At the PBEsol ΔSCF on r2SCAN+rVV10 geometries level, a surface Ge atom (bonded to 2 Si and Ge, and to C of the adsorbate; 1.9 Å below the adsorbate-free surface's top heavy atom) beside reacted ZnEt2 (split into C2H5ClZn (with Cl from the slab, on Cl) and C2H5 (on Ge)) on Si0.5Ge0.5(100)-(2×1), with one Cl on each dimer atom (coverage 0.82 per nm²) (remark: its lab check passed, but had no case like this; one random arrangement of the alloy; a 3p hole stands in for the 3d one; other products may be lower) shows a Ge 3d5/2 BE (vs. E_vac of the adsorbate-free surface, one-point calibration to experiment) of 34.95 eV and a binding energy offset of the germanium 3d5/2 photoemission peak from the substrate's own peak of -0.01 eV.

According to HSE06 ΔSCF on r2SCAN+rVV10 geometries, a surface Ge atom (bonded to 3 Ge, and to C of the adsorbate; level with the adsorbate-free surface's top heavy atom) beside the adsorbed product of the step Ge-H* + AlMe2(OiPr) → Ge-Me* + AlHMe(OiPr) on H/Ge(100)-(2×1) (1 ML, one H per dimer atom) (adsorbed at an areal density of 0.78/nm²) (remark: a 3p hole stands in for the 3d one; the product may have lower forms) has a Ge 3d5/2 BE (vs. E_vac of the adsorbate-free surface, one-point calibration to experiment) of 33.84 eV and a binding energy offset of the germanium 3d5/2 photoemission peak from the substrate's own peak of 0.13 eV.